First-principles data

YHOSe (100) in P2$_{1}$/m, #11, 20.6 Å thick film; hybrid DFT (HSE06); theoretical smallest direct gap: 3.635 eV
CuIr$_{3}$La$_{4}$ in Pmm2, #25, neutral copper-on-iridium antisite (site 2 of 3), 32 atoms per supercell, pure elements as reference; PET-OMAD-S (machine-learned potential) (remark: doubtful: it relaxed to a cell whose proportions differ from the given one's by over 8%); defect formation energy: 0.2 eV
PtLaAs in P6$_{3}$/mmc, #194, neutral platinum-on-arsenic antisite, 36 atoms per supercell, pure elements as reference; DFT (PBEsol); defect formation energy: 1.3 eV
Zr2Pt2AlBi in I-42d; DFT (PBEsol); elastic constant C33: 206.9 GPa; elastic constant C44: 66.14 GPa; Poisson's ratio (Hill average): 0.308; longitudinal speed of sound in a polycrystal: 4.518 km/s; transverse speed of sound in a polycrystal: 2.380 km/s; elastic Debye temperature: 287.0 K
Zn$_{4}$AgBa$_{5}$ in P4/mmm, #123; HISS; theoretical band gap: 0.0 eV
Sb5As3Se12 in Pm; r2SCAN+D3(BJ); mean electron mass: 0.35 electron masses
Ag$_{5}$Pd$_{3}$ in Cmmm, #65, neutral palladium monovacancy (next to 10 Ag and 2 Pd), 32 atoms/cell; r2SCAN+SOC; density of states within about 0.4 eV of the Fermi level: 0.341 states/eV per atom
Al$_{2}$Pd in Pnma, #62, cadmium on the aluminum site (10-fold site), 1/16 substitution; MS-B86bl (remark: doubtful: it includes the strain energy of another functional's geometry); substitution energy: 0.5 eV
HfBaSe$_{3}$ (001) in Cmcm, #63, 13.0 Å thick film; hybrid DFT (HSE06); electron affinity: 3.5 eV
Bi$_{2}$Rh$_{2}$Y (010) in Pmmn, #59, 4.7 Å thick film; TM; work function: 3.5 eV
CdZn2Se3 in Cc, (010) surface, 6.1 Å film; hybrid DFT (HSE06); surface energy: 0.4 J/m²
WSeS in P$\bar{6}$m2, #187, neutral tungsten monovacancy (next to 6 Se), 24 atoms per supercell, pure elements as reference; DFT (PBEsol) (remark: doubtful: it includes the strain energy of another functional's geometry); defect formation energy: 4.8 eV
NaP in P2$_{1}$2$_{1}$2$_{1}$, #19; TASK; theoretical band gap: 1.9 eV
TaNi5 in C2/m, (100) surface, 7.6 Å film; HSE12s (remark: doubtful: it includes the strain energy of another functional's geometry); surface energy: 2.3 J/m²
WTi$_{2}$Si$_{2}$ in P4/mbm, #127; DFT-LDA; density of states within about 0.2 eV of the Fermi level: 0.413 states/eV per atom
Al$_{4}$Ir$_{5}$W (110) in P4/mmm, #123, 6.2 Å thick film; r2SCAN+D3(BJ)-ATM; density of states within about 0.2 eV of the Fermi level: 0.587 states/eV per atom
ordered WGe$_{0.5}$Si$_{1.5}$ (010) in Immm, #71, 4.0 Å thick film; DFT (PBEsol); surface energy: 2.4 J/m²
TaCaSr$_{2}$O$_{6}$ in P2$_{1}$/c, #14, lanthanum on the calcium site, 1/4 substitution; DFT (r2SCAN); density of states within about 0.4 eV of the Fermi level: 0.881 states/eV per atom
Pd$_{2}$BaSb$_{2}$ (100) in P4/nmm, #129, 4.7 Å thick film; PET-OMat-S (machine-learned potential); surface energy: 0.5 J/m²
YLaAsSb (11$\bar{2}$0) in R3m, #160, 6.5 Å thick film; DFT (r2SCAN); electron affinity: 3.6 eV
Cu2ZnGeS2Te2 in P1; DFT (r2SCAN); volume: 23 Å³ per atom
Pt$_{6}$WV in P$\bar{6}$m2, #187, neutral vanadium-on-platinum antisite (site 1 of 2), 24 atoms/cell; DFT (r2SCAN); density of states within about 0.4 eV of the Fermi level: 0.787 states/eV per atom
GaAuBa in P2$_{1}$3, #198, neutral barium monovacancy, 24 atoms per supercell, pure elements as reference; optB88-vdW (remark: doubtful: it includes the strain energy of another functional's geometry); defect formation energy: 2.6 eV
GaRu$_{4}$Ti$_{5}$ in P4/mmm, #123; PET-OMat-S (machine-learned potential); shear modulus (Hill average): 86.35 GPa; Young's modulus (Hill average): 223.2 GPa; elastic constant C11: 322.6 GPa; elastic constant C12: 116.6 GPa; elastic constant C13: 124.8 GPa; elastic constant C33: 248.1 GPa